[hybrid DFT (HSE06)] AlInLa2 (P4/mmm, No. 123): elastic constant C13 = 43.13 GPa, elastic constant C33 = 71.12 GPa, elastic constant C44 = 48.16 GPa, Poisson's ratio (Hill average) = 0.261, longitudinal speed of sound in a polycrystal = 3.939 km/s, transverse speed of sound in a polycrystal = 2.239 km/s
[DFT (PBEsol)] KAsS2 (P-3m1, No. 164): elastic constant C13 = 28.21 GPa, elastic constant C33 = 93.46 GPa, elastic constant C44 = 27.31 GPa, Poisson's ratio (Hill average) = 0.255, longitudinal speed of sound in a polycrystal = 5.198 km/s, transverse speed of sound in a polycrystal = 2.982 km/s
[DFT (r2SCAN)] Ti2Ru (I4/mmm, No. 139): elastic constant C13 = 105.5 GPa, elastic constant C33 = 281.9 GPa, elastic constant C44 = 81.34 GPa, Poisson's ratio (Hill average) = 0.285, longitudinal speed of sound in a polycrystal = 6.387 km/s, transverse speed of sound in a polycrystal = 3.504 km/s
[DFT (PBEsol)] NiPtTi2Ge2 (P-4m2, No. 115): elastic constant C13 = 129.7 GPa, elastic constant C33 = 245.2 GPa, elastic constant C44 = 93.99 GPa, Poisson's ratio (Hill average) = 0.299, longitudinal speed of sound in a polycrystal = 5.543 km/s, transverse speed of sound in a polycrystal = 2.968 km/s